DFT results

With HSEsol, we obtain for the (110) surface of Mg-Zr-Ir-Al compound MgZrIrAl [#216] (4.5-Å-thick slab) an E_vac − E_CBM of 3.75 eV. With DFT-PBEsol, we obtain for the (001) surface of CoAsTe [P213] (5.9 Å film) an E_vac − E_CBM of 4.58 eV. Calculations on a free-standing 2D crystal of MnMoO6Te with DFT-PBEsol yield an E_vac − E_CBM of 4.88 eV. Calculations on a mercury atom occupying a thallium lattice site in a sheet of calcium thallium iodide (CaTlI3) (1 of 6 replaced) with HSE12 (remark: doubtful) yield an E_vac − E_CBM of 4.51 eV. With TM, we obtain for the (11-20) surface of sodium cadmium phosphide (NaCd4P3) [#166] (8.6-Å-thick slab) an E_vac − E_CBM of 4.08 eV. Calculations on a free-standing 2D crystal of ClRhTe [#12] (1-layer) with r2SCAN+rVV10 yield an E_vac − E_CBM of 4.38 eV. Calculations on the (11-20) surface of KPF6 (potassium hexafluorophosphate) [#148] (3.7-Å-thick slab) with r2SCAN+D3(BJ)-ATM yield an E_vac − E_CBM of 1.00 eV. With DFT-PBEsol, we obtain for the (11-20) surface of RbScGeBr6 [P312] (3.5 Å film) an E_vac − E_CBM of 3.44 eV. With DFT (LDA), we obtain for the (11-20) surface of YH2Cl [P6/mmm] (7.6 Å film) an E_vac − E_CBM of 3.78 eV. Calculations on the neutral sulfur vacancy (site 2 of 4) in a sheet of tin platinum sulfide (SnPt3S8) (36-atom simulation cell) with DFT-HSE06 (remark: doubtful) yield an E_vac − E_CBM of 5.12 eV. Calculations on the (010) surface of Ga2Al2NP3 [Cm] (7.3 Å film) with WC yield an E_vac − E_CBM of 3.99 eV. Calculations on the (010) surface of CsVO3 [Pbcm] (18.2 Å film) with DFT (LDA) yield an E_vac − E_CBM of 3.23 eV. With DFT-HSE06, we obtain for the (11-20) surface of MnO6SrTe [#149] (7.6-Å-thick slab) an E_vac − E_CBM of 4.42 eV. With DFT-r2SCAN, we obtain for the (010) surface of strontium tin selenide (SrSn2Se3) [#26] (11.0-Å-thick slab) an E_vac − E_CBM of 3.62 eV. Calculations on the (100) surface of B2Ba2NiO6 [#12] (12.3-Å-thick slab) with rMS-RPBEl yield an E_vac − E_CBM of 1.82 eV. Calculations on a neutral Mo-on-W antisite in a sheet of WMoSeTe3 (36-atom cell) with DFT-r2SCAN (remark: doubtful) yield an E_vac − E_CBM of 4.03 eV.